Simulation summary

## Ba5In2Sn (No. 140), Sn-119 Moessbauer spectrometry
r2SCAN results
Sn isomer shift relative to CaSnO3 or SnO2: 1.93 mm/s
Sn quadrupole splitting: -0.19 mm/s
V_zz at the Sn nucleus: 2.29 ×10²¹ V/m²
EFG asymmetry parameter η at the Sn site: 0.00

## Pd7SnSb2Te2 (I4/mmm), 119Sn Mössbauer spectrum
r2SCAN results
Sn isomer shift relative to CaSnO3 or SnO2: 1.63 mm/s
Sn quadrupole splitting: -0.14 mm/s
V_zz at the Sn nucleus: 1.66 ×10²¹ V/m²
EFG asymmetry parameter η at the Sn site: 0.00

## Ti6ZnSn (P-6m2), 119Sn Mössbauer spectrum
r2SCAN results
Sn isomer shift relative to CaSnO3 or SnO2: 1.49 mm/s
Sn quadrupole splitting: -0.07 mm/s
V_zz at the Sn nucleus: 0.80 ×10²¹ V/m²
EFG asymmetry parameter η at the Sn site: 0.00

## Pd8SnAs2 (No. 2), Sn-119 Moessbauer spectrometry
r2SCAN results
Sn isomer shift relative to CaSnO3 or SnO2: 1.60 mm/s
Sn quadrupole splitting: -1.39 mm/s
V_zz at the Sn nucleus: 16.4 ×10²¹ V/m²
EFG asymmetry parameter η at the Sn site: 0.37

## LaVSn (No. 129), Sn-119 Moessbauer spectrometry
r2SCAN results
Sn isomer shift relative to CaSnO3 or SnO2: 1.73 mm/s
Sn quadrupole splitting: -0.17 mm/s
V_zz at the Sn nucleus: 2.08 ×10²¹ V/m²
EFG asymmetry parameter η at the Sn site: 0.00

## Ca2PdSn (No. 38), Sn-119 Moessbauer spectrometry
r2SCAN results
Sn isomer shift relative to CaSnO3 or SnO2: 1.90 mm/s
Sn quadrupole splitting: 0.99 mm/s
V_zz at the Sn nucleus: -11.7 ×10²¹ V/m²
EFG asymmetry parameter η at the Sn site: 0.38

## PdSnS4 (No. 10), Sn-119 Moessbauer spectrometry
r2SCAN+rVV10 results
Sn isomer shift relative to CaSnO3 or SnO2: 1.20 mm/s
Sn quadrupole splitting: -0.36 mm/s
V_zz at the Sn nucleus: 4.03 ×10²¹ V/m²
EFG asymmetry parameter η at the Sn site: 0.63

## Ti6SnBi (No. 38), Sn-119 Moessbauer spectrometry
r2SCAN results
Sn isomer shift relative to CaSnO3 or SnO2: 1.50 mm/s
Sn quadrupole splitting: -0.28 mm/s
V_zz at the Sn nucleus: 3.18 ×10²¹ V/m²
EFG asymmetry parameter η at the Sn site: 0.65

## Y4SnAsTe2 (No. 10), Sn-119 Moessbauer spectrometry
r2SCAN+rVV10 results
Sn isomer shift relative to CaSnO3 or SnO2: 1.87 mm/s
Sn quadrupole splitting: -0.10 mm/s
V_zz at the Sn nucleus: 1.22 ×10²¹ V/m²
EFG asymmetry parameter η at the Sn site: 0.26

## Sr2InSn (No. 11), Sn-119 Moessbauer spectrometry
r2SCAN results
Sn isomer shift relative to CaSnO3 or SnO2: 1.93 mm/s
Sn quadrupole splitting: -0.36 mm/s
V_zz at the Sn nucleus: 4.24 ×10²¹ V/m²
EFG asymmetry parameter η at the Sn site: 0.39

## In2SnBr2Cl2 (C2/m), 119Sn Mössbauer spectrum
r2SCAN+rVV10 results
Sn isomer shift relative to CaSnO3 or SnO2: 4.27 mm/s
Sn quadrupole splitting: -0.30 mm/s
V_zz at the Sn nucleus: 3.35 ×10²¹ V/m²
EFG asymmetry parameter η at the Sn site: 0.73

## PbSnF6 (No. 148), Sn-119 Moessbauer spectrometry
r2SCAN results
Sn isomer shift relative to CaSnO3 or SnO2: -0.28 mm/s
Sn quadrupole splitting: 0.12 mm/s
V_zz at the Sn nucleus: -1.47 ×10²¹ V/m²
EFG asymmetry parameter η at the Sn site: 0.00

## Mg7Rh2Sn2 (No. 71), Sn-119 Moessbauer spectrometry
r2SCAN results
Sn isomer shift relative to CaSnO3 or SnO2: 1.82 mm/s
Sn quadrupole splitting: -0.64 mm/s
V_zz at the Sn nucleus: 7.48 ×10²¹ V/m²
EFG asymmetry parameter η at the Sn site: 0.43

## USnN (No. 129), Sn-119 Moessbauer spectrometry
r2SCAN results
Sn isomer shift relative to CaSnO3 or SnO2: 2.25 mm/s
Sn quadrupole splitting: 1.40 mm/s
V_zz at the Sn nucleus: -16.9 ×10²¹ V/m²
EFG asymmetry parameter η at the Sn site: 0.00

## La2Pt2Sn (No. 127), Sn-119 Moessbauer spectrometry
r2SCAN results
Sn isomer shift relative to CaSnO3 or SnO2: 2.08 mm/s
Sn quadrupole splitting: -0.23 mm/s
V_zz at the Sn nucleus: 2.72 ×10²¹ V/m²
EFG asymmetry parameter η at the Sn site: 0.00

## YRh3Sn2 (No. 191), Sn-119 Moessbauer spectrometry
r2SCAN results
Sn isomer shift relative to CaSnO3 or SnO2: 1.56 mm/s
Sn quadrupole splitting: 1.40 mm/s
V_zz at the Sn nucleus: -16.9 ×10²¹ V/m²
EFG asymmetry parameter η at the Sn site: 0.00

## Cs2SnP2 (No. 72), Sn-119 Moessbauer spectrometry
r2SCAN+rVV10 results
Sn isomer shift relative to CaSnO3 or SnO2: 1.59 mm/s
Sn quadrupole splitting: 0.17 mm/s
V_zz at the Sn nucleus: -2.00 ×10²¹ V/m²
EFG asymmetry parameter η at the Sn site: 0.03

## ScCoNiSn (No. 216), Sn-119 Moessbauer spectrometry
r2SCAN results
Sn isomer shift relative to CaSnO3 or SnO2: 1.26 mm/s
Sn quadrupole splitting: 0.00 mm/s

## YNi2Sn2 (No. 12), Sn-119 Moessbauer spectrometry
r2SCAN results
Sn isomer shift relative to CaSnO3 or SnO2: 1.71 mm/s
Sn quadrupole splitting: -1.60 mm/s
V_zz at the Sn nucleus: 17.4 ×10²¹ V/m²
EFG asymmetry parameter η at the Sn site: 0.83

## YInSn2Br8 (No. 10), Sn-119 Moessbauer spectrometry
r2SCAN+rVV10 results
Sn isomer shift relative to CaSnO3 or SnO2: 4.19 mm/s
Sn quadrupole splitting: 0.35 mm/s
V_zz at the Sn nucleus: -4.14 ×10²¹ V/m²
EFG asymmetry parameter η at the Sn site: 0.30

## Ac2SnI2 (No. 166), Sn-119 Moessbauer spectrometry
r2SCAN+rVV10 results
Sn isomer shift relative to CaSnO3 or SnO2: 1.88 mm/s
Sn quadrupole splitting: -0.04 mm/s
V_zz at the Sn nucleus: 0.45 ×10²¹ V/m²
EFG asymmetry parameter η at the Sn site: 0.00

## AgSnTe3 (No. 12), Sn-119 Moessbauer spectrometry
r2SCAN+rVV10 results
Sn isomer shift relative to CaSnO3 or SnO2: 2.72 mm/s
Sn quadrupole splitting: 0.99 mm/s
V_zz at the Sn nucleus: -11.9 ×10²¹ V/m²
EFG asymmetry parameter η at the Sn site: 0.15

## PuCoSn (P-62m), 119Sn Mössbauer spectrum
r2SCAN results
Sn isomer shift relative to CaSnO3 or SnO2: 1.72 mm/s
Sn quadrupole splitting: -0.55 mm/s
V_zz at the Sn nucleus: 6.35 ×10²¹ V/m²
EFG asymmetry parameter η at the Sn site: 0.51

## Rh4SnSb (No. 63), Sn-119 Moessbauer spectrometry
r2SCAN results
Sn isomer shift relative to CaSnO3 or SnO2: 1.38 mm/s
Sn quadrupole splitting: -0.34 mm/s
V_zz at the Sn nucleus: 4.05 ×10²¹ V/m²
EFG asymmetry parameter η at the Sn site: 0.19

## La5Ga2Sn (No. 140), Sn-119 Moessbauer spectrometry
r2SCAN results
Sn isomer shift relative to CaSnO3 or SnO2: 1.80 mm/s
Sn quadrupole splitting: 0.28 mm/s
V_zz at the Sn nucleus: -3.42 ×10²¹ V/m²
EFG asymmetry parameter η at the Sn site: 0.00

## CdMnSnCl6 (P-31c), 119Sn Mössbauer spectrum
r2SCAN+rVV10 results
Sn isomer shift relative to CaSnO3 or SnO2: 4.37 mm/s
Sn quadrupole splitting: 0.00 mm/s
V_zz at the Sn nucleus: 0.052 ×10²¹ V/m²
EFG asymmetry parameter η at the Sn site: 0.00

## Zr5SnSb2 (No. 140), Sn-119 Moessbauer spectrometry
r2SCAN results
Sn isomer shift relative to CaSnO3 or SnO2: 1.65 mm/s
Sn quadrupole splitting: -1.19 mm/s
V_zz at the Sn nucleus: 14.4 ×10²¹ V/m²
EFG asymmetry parameter η at the Sn site: 0.00

## potassium stannate trihydrate (No. 148), Sn-119 Moessbauer spectrometry
r2SCAN results
Sn isomer shift relative to CaSnO3 or SnO2: 0.10 mm/s
Sn quadrupole splitting: 0.18 mm/s
V_zz at the Sn nucleus: -2.20 ×10²¹ V/m²
EFG asymmetry parameter η at the Sn site: 0.00

## CuSnP2 (I-42d), 119Sn Mössbauer spectrum
r2SCAN results
Sn isomer shift relative to CaSnO3 or SnO2: 1.81 mm/s
Sn quadrupole splitting: -0.02 mm/s
V_zz at the Sn nucleus: 0.26 ×10²¹ V/m²
EFG asymmetry parameter η at the Sn site: 0.00

## BaIrSnGe2 (No. 107), Sn-119 Moessbauer spectrometry
r2SCAN results
Sn isomer shift relative to CaSnO3 or SnO2: 2.15 mm/s
Sn quadrupole splitting: 1.12 mm/s
V_zz at the Sn nucleus: -13.6 ×10²¹ V/m²
EFG asymmetry parameter η at the Sn site: 0.00

## ZnIn14Sn (No. 123), Sn-119 Moessbauer spectrometry
r2SCAN results
Sn isomer shift relative to CaSnO3 or SnO2: 2.85 mm/s
Sn quadrupole splitting: 0.20 mm/s
V_zz at the Sn nucleus: -2.42 ×10²¹ V/m²
EFG asymmetry parameter η at the Sn site: 0.00

## Th6RuSn2 (No. 189), Sn-119 Moessbauer spectrometry
r2SCAN results
Sn isomer shift relative to CaSnO3 or SnO2: 1.86 mm/s
Sn quadrupole splitting: -0.34 mm/s
V_zz at the Sn nucleus: 4.11 ×10²¹ V/m²
EFG asymmetry parameter η at the Sn site: 0.00